Simulation summary

According to r²SCAN, a (001)-oriented La8AuTa7O32 surface [P1] has a surface energy per unit area of 1.1 J/m2.
According to r2SCAN+rVV10, against HSE06's band edges, the point defect H_i in In2AlSb3 [Cmc2_1] has a defect donor level below the conduction band edge of 0.67 eV, a defect acceptor level above the valence band edge of 0.33 eV, a trap depth of the deepest defect level, relative to the nearest band edge of 0.33 eV and a ΔE_form(H_i, q = +1) at the VBM of 1.52 eV.
According to r²SCAN, Pd3Sb [Pm-3m] has a density of 11.25 g/cm3, a decomposition energy ΔEd (compound minus competing phases) of 77 meV/atom, a cohesive energy of 4.06 eV atom⁻¹ and a Fermi-level density of states of 0.86 per eV per atom.
At the LDA level, Pd4Te [P-42_1c] shows a shear modulus μ of 30 GPa and a modulus of elasticity in tension of 86 GPa.